Simulation summary

Compound & Space group & System & Method & Remark & Result \\
\hline
Ga$_{10}$Sn$_2$O$_{19}$ & Cmc2$_1$, orthorhombic & - & hybrid DFT (HSE06) & - & formation energy -1.8 eV per atom \\
ScCu$_6$Si$_2$ & P4/mmm, tetragonal & - & DFT (r2SCAN) & - & shear modulus 47 GPa; Young's modulus 127 GPa \\
In$_{28}$Ga$_3$SbO$_{48}$ & P$\bar{1}$, triclinic & - & DFT (r2SCAN) & - & formation energy -1.8 eV per atom \\
Ca3In2O6 & Pmc21 & Zr on In's site & a hydrogen-like model (on r2SCAN's band mass) & a hydrogen-like estimate & defect's donor level, below the conduction-band bottom 0.02 eV; defect's deepest level, from the nearer band edge 0.02 eV \\
Mo$_2$RhB$_2$ & Pnnm, orthorhombic & (1 1 0) surface & DFT (r2SCAN) & - & surface energy 2.9 J/m² \\
Mn$_3$Ge$_5$ & P$\bar{4}$n2, tetragonal & - & DFT (r2SCAN) & - & mean energy of a set of vacancies 0.69 eV \\
Ti$_2$W & P$\bar{3}$m1, trigonal & (01$\bar{1}$1) surface, slab: large & RPBE & - & adsorption energy of CO by RPBE -2.506 eV \\
TiNiSi-type LaPtSn & - & - & DFT-PBEsol & - & magnetic moment 0.0 μB per atom \\
MgCdSn$_2$As$_4$ & I$\bar{4}$, tetragonal & point defect Si$_{\mathrm{As}}$ & the study of a defect (r2SCAN+rVV10, against HSE06's band edges) & - & defect's formation energy in mid-gap, under the growth that favours it 1.59 eV; defect's formation energy in mid-gap on its cheapest site, under the growth that favours it 1.59 eV \\
PrGa$_2$Al$_2$ & I4/mmm, tetragonal & (1 1 4) surface & DFT (r2SCAN) & - & work function 3.7 eV \\
delafossite CuScO$_2$ & R$\bar{3}$m, rhombohedral & - & HSEsol & - & formation energy -2.6 eV per atom \\
Ag$_2$HgGeTeSe$_3$ & Cm, monoclinic & point defect Cd$_{\mathrm{i}}$ & a hydrogen-like model (on r2SCAN+rVV10's band mass) & a hydrogen-like estimate & defect's donor level by HSE06, below the conduction-band bottom 0.01 eV; defect's deepest level by HSE06, from the nearer band edge 0.02 eV \\
Tl$_2$Ti$_2$O$_5$ & C2/m, monoclinic & - & DFT (r2SCAN) & - & density 6.65 g/cm³; energy above competing phases 38 meV/atom; cohesive energy 5.54 eV/atom \\
Si$_2$BP & I$\bar{4}$2d, tetragonal & (1 0 2) surface & the study of adsorption in HSE06 (starting from r2SCAN's structures) & - & adsorption energy of O by HSE06 -1.11 eV \\
Sc$_3$Ni$_3$Al & Cmcm, orthorhombic & - & DFT (r2SCAN) & - & formation energy -0.5 eV per atom \\
K3InP2 & Ibam & - & DD-r2SCANH with spin-orbit coupling & - & computed band gap 2.0 eV \\